DFT results

Task: estimate the HSE06 ΔSCF on r2SCAN+rVV10 geometries result for a surface Hf atom (bonded to 5 O, and to C of the adsorbate; 1.8 Å below the adsorbate-free surface's top heavy atom) beside intact adsorbed CH2 on hydroxylated monoclinic HfO₂ (-111) facet with 2.3 terminal OH and 2.3 μ-OH groups per nm² (at a coverage of 0.76/nm²) (remark: its lab check passed, but had no case like this; its calibration, in a metal, may not carry over; at best metastable, as a reacted form is lower; a bond of the surface opens; less sure for a transition metal in a compound).
Answer: Hf 4f7/2 core-level binding energy (CLBE, from the surface's pre-adsorption vacuum level, aligned to one measured peak) 21.02 eV